{"compound": "MgMnNb₆", "space_group": "Pm3̄", "method": "LDA", "remark": "doubtful", "density of states within about 0.2 eV of the Fermi level [states/eV per atom]": 0.682}
{"compound": "Rh₂V₅Ta", "space_group": "P4̄m2", "method": "HSE06", "remark": "doubtful: the average over energy may be far from the value at the Fermi level itself, and can even change the other way", "density of states within about 0.2 eV of the Fermi level [states/eV per atom]": 0.298}
{"compound": "TaVSiC₃", "space_group": "P3m1", "system": "uniaxial strain ε = -0.5% along [11̄00]", "method": "GGA-PBEsol", "density of states within about 0.2 eV of the Fermi level [states/eV per atom]": 0.463, "energy relative to the unstrained cell [meV/atom]": 0.290, "uniaxial stress, positive in tension [GPa]": -1.435}
{"compound": "VCo2Pt", "space_group": "P4/mmm", "method": "GGA-PBEsol", "density of states within about 0.2 eV of the Fermi level [states/eV per atom]": 0.632, "mean Fermi velocity [10⁵ m/s]": 2.799, "spin polarisation near the Fermi level [%]": -27.54, "shear modulus (Hill average) [GPa]": 161.4, "Young's modulus (Hill average) [GPa]": 401.5, "elastic constant C11 [GPa]": 424.6}